First-principles data

We ran PET-OMAD-S+D3(BJ) (machine-learned potential) on monoclinic Zn<sub>6</sub>TeS<sub>2</sub>Se<sub>3</sub> (space group C2) and found that its transverse speed of sound in a polycrystal is 2.316 km/s and its elastic Debye temperature is 278.1 K. We ran DFT-PBEsol on monoclinic SnGeSiN<sub>4</sub> (space group P2<sub>1</sub>/m) and found that its transverse speed of sound in a polycrystal is 3.466 km/s and its elastic Debye temperature is 493.1 K. When monoclinic Ta<sub>2</sub>W<sub>4</sub>C<sub>3</sub>N<sub>3</sub> (space group Cm) is calculated with PET-OMat-S (machine-learned potential), the transverse speed of sound in a polycrystal is 3.970 km/s and the elastic Debye temperature is 594.0 K. When monoclinic Fe<sub>3</sub>Pt<sub>6</sub>NiAg<sub>2</sub> (space group C2/m) is calculated with EAM (force field), the transverse speed of sound in a polycrystal is 2.016 km/s and the elastic Debye temperature is 282.4 K. We ran PET-OMAD-S (machine-learned potential) on trigonal Cu<sub>6</sub>Br<sub>5</sub>Cl (space group P31m) and found that its transverse speed of sound in a polycrystal is 1.389 km/s and its elastic Debye temperature is 169.3 K. We ran rigid-ion Morse (force field) on monoclinic TiGe<sub>2</sub>O<sub>6</sub> (space group C2) and found that its transverse speed of sound in a polycrystal is 2.525 km/s and its elastic Debye temperature is 307.6 K. When HfSn3Ge2Si2O16 (space group C2) is calculated with SevenNet-l3i5 (machine-learned potential), the transverse speed of sound in a polycrystal is 2.709 km/s and the elastic Debye temperature is 416.8 K. When orthorhombic Li<sub>4</sub>CuAgAu<sub>2</sub>O<sub>4</sub> (space group Fmm2) is calculated with SevenNet-0 (machine-learned potential), the transverse speed of sound in a polycrystal is 1.826 km/s and the elastic Debye temperature is 258.4 K.